Calculated properties

With B3LYP-D4/C-PCM, we obtain for the second transition state in the aqueous cleavage of the Ga-O bond of Ga(OH)2(H2O)-OGa(OH)2(H2O) (a cluster model of Ga2O3) by two HF (3 further explicit waters, etchant at 1 mol/L, its parts already together, a path on which the metal first binds the new group; at this point: Ga-F forms) an internuclear distance of the scissile Ga–O bond to the leaving group of 1.957 Å, a magnitude of the unstable-mode frequency of 114 1/cm, a Ga···F distance for the bond being formed of 2.716 Å and an attack angle relative to the bond to the leaving group of 89 degrees. Calculations on a Zn atom (neighbours O at 1.93, 1.94 and 2.07 Å; H at 1.76 Å; nearest metal In at 2.84 Å; 1.76 Å from the defect) at interstitial H (charge -1; as H on metal; nearest metals Zn at 1.8 Å, In at 1.9 Å, Zn at 2.5 Å, Ga at 2.8 Å and In at 3.1 Å) in low-density amorphous InGaZnO4 (5.53 g/cm³) with LAK on r2SCAN geometries (remark: such values missed their lab check; a learned potential made the glass; usually not the lowest form at this charge) yield a ⁶⁷Zn quadrupolar coupling constant C_Q of -31.0 MHz and an electric-field-gradient (EFG) asymmetry η of 0.50. Calculations on a slab model of the monoclinic HfO2 (110) surface (P21/c, free-standing, 5 cation layers) (no adsorbates) with r2SCAN+rVV10 (remark: not checked against measurements; the k-mesh can miss a band edge) yield an E_vac − E_VBM at the surface with the higher E_vac of 5.67 eV, an ionization energy of the surface with the lower vacuum level of 5.63 eV, a higher-vacuum-level-side electron affinity of 1.81 eV, an electron affinity (EA) on the lower-vacuum-level side of 1.77 eV and a theoretical bandgap (counting any surface states) of 3.86 eV. Calculations on the elementary step Ru(PF3)* → Ru* + PF3* over the (0001) facet of ruthenium with oxygen preadsorbed at 9.8 atoms nm⁻² (in-plane cell area 1.02 nm²) with r2SCAN+rVV10//rev-vdW-DF2 (remark: the same calculation in rev-vdW-DF2 missed its lab check on clean surfaces' barriers; the barrier may be too high, as the path starts above the reactants' lowest state; the saddle has no imaginary mode on a rigid slab) yield a barrier height from the adsorbed reactant to the transition state of 0.95 eV. Calculations on the band of the antisymmetric C-H stretch of CH3 bonded to Al and Si (one mode per cell) at the reacting site after the step SiMe3(NMe2) → SiMe3* + NMe2* on bare AlN(10-10) (0.9 nm² cell) with DFT-PBEsol (remark: not checked against measurements; the product may have lower forms; rough, from few k-points) yield an IR intensity per cell summed over both in-plane directions of 4.0 km/mol. With LAK ΔSCF on r2SCAN geometries, we obtain for an In atom (neighbours O at 2.05, 2.12, 2.13, 2.15 and 2.35 Å; nearest metal In at 3.10 Å; 2.44 Å from the defect) at interstitial H (charge +1; as a hydroxyl; nearest metals In at 2.4 Å, In at 2.8 Å, Zn at 2.8 Å, In at 2.8 Å and In at 2.9 Å) in amorphous 3:1:1 indium-gallium-zinc oxide (remark: not checked against measurements; a learned potential made the glass; without the cell's charged background, about 0.2 eV higher per unit of positive charge) an In 3d binding energy relative to the average for indium in the defect-free film of 0.29 eV. Calculations on monoclinic (P21/c) Hf0.5Zr0.5O2 with Sr on 9.38% of the cation sites and compensating vacancies on 4.69% of the O sites (stress-free, one quasi-random Zr15Hf14Sr3O61 cell) with DFT (r2SCAN) (remark: not checked against measurements) yield a mean electronic dielectric constant of 4.54. Calculations on the gas-phase reaction BH2OCH(CH2N(CH3)2)(CH3) → CH3N(CH3)CH2CHCH2 + BH2OH with ωB97M-V//PBE0-D3(BJ) (remark: this method missed its lab check on main-group barriers) yield an enthalpy barrier at 298 K for one step of 254.7 kJ/mol. With DFT (r2SCAN), we obtain for a Zn atom (bonded to 4 O; 3.69 Å from the defect) at an O vacancy holding one H (charge +1; as H on metal; the missing O was bonded to 2 In and 2 Zn; nearest metals Zn at 2.2 Å, In at 2.2 Å, Zn at 2.6 Å, Zn at 2.6 Å and In at 2.7 Å) in amorphous In-Ga-Zn oxide (In:Ga:Zn = 5:1:6) (remark: such values missed their lab check; a learned potential made the glass) a ⁶⁷Zn quadrupolar coupling constant C_Q of 14.8 MHz and an electric-field-gradient (EFG) asymmetry η of 0.42. With rev-vdW-DF2, we obtain for an ordered monolayer of the carboxylic acid C5H10O2 (R-COOH → RCOO* + H*, R = butyl, H* on a surface anion) on clean (111) facet of Cu2O (packing density 4.84 molecules/nm², 3 per supercell) (remark: this kind of calculation missed its lab check; such changes were mostly too negative; a non-stoichiometric surface may be more stable; not every molecule is bonded to the surface; protons moved, so the layer isn't quite the equation's product; includes a rearrangement of the surface) a coating-induced work function change Δφ from the vacuum level shift under flat-band conditions of -1.21 eV. With ωB97M-V//ωB97X-D3(BJ), we obtain for the gas-phase dissociative electron attachment e⁻ + BH(OtBu) → BH⁻ + OtBu (remark: not checked against measurements) a 0 K thermochemical limit for the reaction of 4.95 eV. Calculations on the reaction NH2(surface) + 1/2 Cl2(g) → Cl(surface) + 1/2 N2(g) + H2(g) on NH2/NH-terminated a-Si3N4 after NH2 → Cl exchange at 3.4 sites/nm² (rearranged structure) (surface area of 1.16 nm² per cell) with r2SCAN+rVV10 (remark: not checked against measurements; a rebuilt layer, which a real surface needn't reach; its edge-sharing tetrahedra may be unusually reactive; one patch of a glass that a learned potential made) yield an average ΔE of reaction over the coverage range from zero to the present coverage of -0.34 eV.